First-principles data

dried amorphous SiO2, with strained, exposed Si and 1.4 free OH per nm², reaction O-H* + SiMe3(NMe2) → O-SiMe3* + HNMe2 (first ligand exchange), 1.45 nm² cell by ωB97M-V//r²SCAN+rVV10 with a CCSD(T) cluster correction (remark: r2SCAN+rVV10 missed its lab check on barriers; one patch of a glass that a learned potential made) -> transition-state energy relative to the separated reactants -0.47 eV, energy barrier of the reverse surface reaction, from adsorbed products 1.11 eV
clean ruthenium (0001) surface, reaction [CH3S]* + Ru(tmm)(CO)3 → [CH3S]Ru(tmm)(CO)2* + CO (Ru(tmm)(CO)3 = tricarbonyl(trimethylenemethane)ruthenium) at a full inhibitor layer of methanethiol (bound by MeSH → CH3S* + ½ H2; 6.3 per nm²), in-plane cell area 1.57 nm² by rev-vdW-DF2//r²SCAN+rVV10 (remark: not checked against measurements; an unconfirmed saddle) -> transition-state energy relative to the separated reactants 1.72 eV, ETS − EIS, with the adsorbed state as initial state (IS) 2.01 eV
bare TiN(100), reaction [C4H12NSi]* + Mo(NtBu)2(NMe2)2 → NMe2* + [C4H12NSi]Mo(NtBu)2(NMe2)* (Mo(NtBu)2(NMe2)2 = bis(tert-butylimido)bis(dimethylamido)molybdenum) at a full inhibitor layer of bis(dimethylamino)dimethylsilane (bound by SiMe2(NMe2)2 → SiC4H12N* + C2H6N*; 1.1 per nm²), 1.78 nm² cell by optB88-vdW//r²SCAN+rVV10 (remark: not checked against measurements; its electronic state is in doubt) -> transition-state energy relative to the separated reactants 1.78 eV, ETS − EIS, with the adsorbed state as initial state (IS) 2.85 eV
clean tungsten (110) surface, reaction Mo(cht)(CO)3 → C10H7MoO3* + H* (by C-H scission; Mo(cht)(CO)3 = tricarbonyl(cycloheptatriene)molybdenum) at a full inhibitor layer of trimethoxy(propyl)silane (bound by Si(nPr)(OMe)3 → SiC5H13O2* + CH2O* + ½ H2; 2.0 per nm²), less one molecule per cell,, in-plane cell area 1.48 nm² by r²SCAN+rVV10 (remark: not checked against measurements; the reference layer relaxed to a lower form) -> transition-state energy relative to the separated reactants -4.33 eV, ETS − EIS, with the adsorbed state as initial state (IS) 1.30 eV, ΔE‡ shift of the TS level by the inhibitor (inhibited − uninhibited, best site on each) 1.78 eV, ΔE_rxn (separated reactants → adsorbed products) -5.22 eV
organosilicate glass (SiCOH) with two methyl groups to three Si (modelled as Si27C18O45H54), reaction Si-O + H2 → Si-H + H-O of one molecule with one Si-O bond, lowest found in a search over such bonds by r²SCAN+rVV10 (remark: barely checked against measurements; the glass is a bond-switching model; probably about 0.2 eV too low, to judge by coupled cluster on molecules) -> barrier height ΔE‡ relative to the infinitely separated molecule and glass 2.42 eV
amorphous Al₂O₃ surface with an OH density of 7.2 nm⁻², reaction O-H* + Mo(PhEt)2 → O-Mo(PhEt)(PhEt·H)* (Mo(PhEt)2 = bis(ethylbenzene)molybdenum) at a full inhibitor layer of acetylacetone (enol) (bound by Hacac + OH* → C5H7O2* + H2O; 3.6 per nm²), less one molecule per cell,, in-plane cell area 1.11 nm² by r²SCAN+rVV10 (remark: not checked against measurements; a lower path may exist; an unconfirmed saddle; one patch of a glass that a learned potential made; the slab has a lower form) -> transition-state energy relative to the separated reactants 2.41 eV, ΔE‡ shift of the TS level by the inhibitor (inhibited − uninhibited, best site on each) 2.14 eV
hydroxylated m-ZrO₂(1̄11), bridging OH coverage 4.5 nm⁻², reaction [C6H6N]* + MoCl5 → Cl* + [C6H6N]MoCl4* at a full inhibitor layer of aniline (bound by aniline + OH* → C6H6N* + H2O; 2.3 per nm²), in-plane cell area 1.33 nm² by HSE06-D3(BJ)//r²SCAN+rVV10 (remark: not checked against measurements; from a constrained structure, not a true saddle) -> transition-state energy relative to the separated reactants -2.09 eV, ETS − EIS, with the adsorbed state as initial state (IS) 0.59 eV
clean copper (111) surface, reaction HfCp(NMe2)3 → Hf(C5H5)(NMe2)2* + NMe2* (HfCp(NMe2)3 = (cyclopentadienyl)tris(dimethylamido)hafnium) at a full inhibitor layer of diethyl sulfide (bound by Et2S → C4H9S* + ½ H2; 2.7 per nm²), in-plane cell area 1.48 nm² by r²SCAN+rVV10 (remark: not checked against measurements; the inhibitors move aside, over an unknown barrier) -> transition-state energy relative to the separated reactants 1.71 eV, ETS − EIS, with the adsorbed state as initial state (IS) 2.45 eV, ΔE‡ shift of the TS level by the inhibitor (inhibited − uninhibited, best site on each) 2.48 eV, ΔE_rxn (separated reactants → adsorbed products) 1.43 eV
amorphous Si₃N₄ with 4.3×10¹⁴ cm⁻² NH₂ and 4.3×10¹⁴ cm⁻² NH, reaction [C11H19O2]* + MoCl5 → Cl* + [C11H19O2]MoCl4 at a full inhibitor layer of 2,2,6,6-tetramethyl-3,5-heptanedione (enol) (bound by Hthd + NH2* → C11H19O2* + NH3; 1.7 per nm²), in-plane cell area 1.16 nm² by optB88-vdW//r²SCAN+rVV10 (remark: not checked against measurements; a structure isn't fully relaxed; from a constrained structure, not a true saddle; its edge-sharing tetrahedra may be unusually reactive; one patch of a glass that a learned potential made; the slab has a lower form) -> transition-state energy relative to the separated reactants 4.35 eV
SiN:H (amorphous, H content 20 at.%, model Si₄₄N₆₂H₂₆), reaction Si-H + H2S → Si-SH + H2 of one molecule with one Si-H bond, mean of representative bonds, n = 3 by r²SCAN on r²SCAN+rVV10 geometries (remark: barely checked against measurements; the glass is a bond-switching model; probably about 0.2 eV too low, to judge by coupled cluster on molecules) -> barrier height ΔE‡ relative to the infinitely separated molecule and glass 2.40 eV
bare (001) face of TiSi₂ in the C54 structure (Strukturbericht notation), reaction Ru(tmm)(CO)3 → Ru(tmm)(CO)2* + CO* (Ru(tmm)(CO)3 = tricarbonyl(trimethylenemethane)ruthenium) at a full inhibitor layer of butylphosphonic acid (bound by BuPO3H2 → PC4H10O3* + H*; 3.8 per nm²), less one molecule per cell,, in-plane cell area 1.57 nm² by r²SCAN+rVV10 (remark: not checked against measurements; a surface atom is drawn up, over an unknown barrier; from a constrained structure, not a true saddle; the slab has a lower form) -> transition-state energy relative to the separated reactants 0.99 eV, ETS − EIS, with the adsorbed state as initial state (IS) 1.79 eV, ΔE‡ shift of the TS level by the inhibitor (inhibited − uninhibited, best site on each) 3.38 eV
amorphous HfO₂ surface with an OH density of 6.7 nm⁻², reaction [C6H5N]H* + Hf(NMe2)4 → [C6H5N]Hf(NMe2)3* + HNMe2 (Hf(NMe2)4 = tetrakis(dimethylamido)hafnium) at a full inhibitor layer of aniline (bound by aniline + OH* → C6H6N* + H2O; 4.2 per nm²), less one molecule per cell,, in-plane cell area 1.19 nm² by HSE06-D3(BJ)//r²SCAN+rVV10 (remark: not checked against measurements; one patch of a glass that a learned potential made) -> transition-state energy relative to the separated reactants 0.45 eV, ETS − EIS, with the adsorbed state as initial state (IS) 1.46 eV, ΔE_rxn (separated reactants → adsorbed products) 0.04 eV, reaction energy including product desorption, relative to the separated reactants -0.16 eV
amorphous TiO₂ surface with an OH density of 4.1 nm⁻², reaction [C4H9S]* + Ru(tmm)(CO)3 → [C4H9S]Ru(tmm)(CO)2* + CO (Ru(tmm)(CO)3 = tricarbonyl(trimethylenemethane)ruthenium) at a full inhibitor layer of butanethiol (bound by BuSH + OH* → C4H9S* + H2O; 2.7 per nm²), in-plane cell area 1.46 nm² by HSE06-D3(BJ)//r²SCAN+rVV10 (remark: not checked against measurements; from a constrained structure, not a true saddle; one patch of a glass that a learned potential made) -> transition-state energy relative to the separated reactants 0.70 eV, ETS − EIS, with the adsorbed state as initial state (IS) 1.53 eV
amorphous Ta₂O₅ surface with an OH density of 4.7 nm⁻², reaction [C2H5O]* + Hf(NMe2)4 → NMe2* + [C2H5O]Hf(NMe2)3 (Hf(NMe2)4 = tetrakis(dimethylamido)hafnium) at a full inhibitor layer of ethanol (bound by EtOH + OH* → C2H5O* + H2O; 4.7 per nm²), in-plane cell area 1.27 nm² by ωB97M-V//r²SCAN+rVV10 (remark: not checked against measurements; from a constrained structure, not a true saddle; one patch of a glass that a learned potential made; the products lie above the transition state; the slab has a lower form) -> transition-state energy relative to the separated reactants -0.77 eV
silicon-rich hydrogenated amorphous silicon nitride (SiN:H) with 13% H (modelled as Si52N56H16), reaction Si-Si + H2O → Si-OH + H-Si of one molecule with one Si-Si bond, lowest found in a search over such bonds by rev-vdW-DF2 on r²SCAN+rVV10 geometries (remark: barely checked against measurements; the glass is a bond-switching model; probably about 0.2 eV too low, to judge by coupled cluster on molecules) -> barrier height ΔE‡ relative to the infinitely separated molecule and glass 0.29 eV
amorphous SiCN:H with a hydrogen content of 39 at.% (simulation cell Si₃₆N₂₂C₂₈H₅₄), reaction Si-N + H2 → Si-H + H-N of one molecule with one Si-N bond, attack at Si bearing 3 N and 1 C, one 1.78 Å bond chosen as representative, leaving N attached to 3 Si with its other bonds 120° and 125° from it by r²SCAN on r²SCAN+rVV10 geometries (remark: barely checked against measurements; the glass is a bond-switching model; other bonds change too; probably about 0.2 eV too low, to judge by coupled cluster on molecules; the highest of 3 saddles; a higher saddle may lie on the way) -> barrier height ΔE‡ relative to the infinitely separated molecule and glass 2.35 eV, activation energy relative to the molecule's lowest-energy state next to the bond 2.33 eV
hydrogenated amorphous silicon carbide (SiC:H) with 42% H (modelled as Si40C44H60), reaction Si-H + H2 → Si-H + H2 of one molecule with one Si-H bond, at one 1.49 Å bond picked for a low transition state, with the attacked Si bonded to 1 H and 3 C, and the leaving H to 1 Si by PBE0-D3(BJ) on r²SCAN+rVV10 geometries (remark: barely checked against measurements; the glass is a bond-switching model; other bonds change too; probably about 0.2 eV too low, to judge by coupled cluster on molecules) -> barrier height ΔE‡ relative to the infinitely separated molecule and glass 2.28 eV, activation energy relative to the molecule's lowest-energy state next to the bond 2.35 eV
amorphous SiOₓ with x = 1.5 (modelled as Si44O66), reaction Si-Si + HF → Si-F + H-Si of one molecule with one Si-Si bond, at one 2.42 Å bond picked for a low transition state, with the attacked Si bonded to 2 O and 2 Si, and the leaving Si to 2 O and 2 Si at angles of 101°, 105° and 125° to the bond by r²SCAN+rVV10 (remark: barely checked against measurements; the glass is a bond-switching model; other bonds change too; probably about 0.2 eV too low, to judge by coupled cluster on molecules) -> barrier height ΔE‡ relative to the infinitely separated molecule and glass 0.57 eV, activation energy relative to the molecule's lowest-energy state next to the bond 0.99 eV
Si₄O₅N₂ glass, reaction Si-O + NH3 → Si-NH2 + H-O of one molecule with one Si-O bond, one bond chosen for a low TS, 1.65 Å long, coordination 2 O + 2 N at the attacked Si and 2 Si at the leaving O, angle at that O 91° by r²SCAN+rVV10 (remark: barely checked against measurements; a learned potential made the glass; probably about 0.2 eV too low, to judge by coupled cluster on molecules) -> barrier height ΔE‡ relative to the infinitely separated molecule and glass 0.22 eV, activation energy relative to the molecule's lowest-energy state next to the bond 0.59 eV
clean molybdenum (110) surface, reaction Mo(C6H6)2 → C12H11Mo* + H* (by C-H scission) at a full inhibitor layer of (dimethylamino)trimethylsilane (bound by SiMe3(NMe2) → SiC5H14N* + ½ H2; 2.0 per nm²), in-plane cell area 1.54 nm² by r²SCAN+rVV10 (remark: not checked against measurements; a structure isn't fully relaxed; an unconfirmed saddle; the inhibitors move aside, over an unknown barrier) -> transition-state energy relative to the separated reactants 0.38 eV, ΔE‡ shift of the TS level by the inhibitor (inhibited − uninhibited, best site on each) 3.73 eV
hydrogenated amorphous silicon carbonitride (SiCN:H) with 21% H (modelled as Si46N32C26H28), reaction Si-C + NH3 → Si-NH2 + H-C of one molecule with one Si-C bond, lowest found in a search over such bonds by PBE0-D3(BJ) on r²SCAN+rVV10 geometries (remark: barely checked against measurements; the glass is a bond-switching model; this glass's gap and easiest reactions may be those of defects; probably about 0.2 eV too low, to judge by coupled cluster on molecules) -> barrier height ΔE‡ relative to the infinitely separated molecule and glass 0.19 eV
amorphous MoO₃, OH coverage 4.1 nm⁻² (native MoOx model), reaction O-H* + MoO2Cl2 → O-MoO2Cl* + HCl at a full inhibitor layer of butanethiol (bound by BuSH + OH* → C4H9S* + H2O; 4.1 per nm²), less one molecule per cell,, in-plane cell area 1.46 nm² by optB88-vdW//r²SCAN+rVV10 (remark: not checked against measurements; one patch of a glass that a learned potential made) -> transition-state energy relative to the separated reactants -0.23 eV, ETS − EIS, with the adsorbed state as initial state (IS) 0.84 eV, ΔE‡ shift of the TS level by the inhibitor (inhibited − uninhibited, best site on each) -0.23 eV, ΔE_rxn (separated reactants → adsorbed products) -0.23 eV, reaction energy including product desorption, relative to the separated reactants 0.10 eV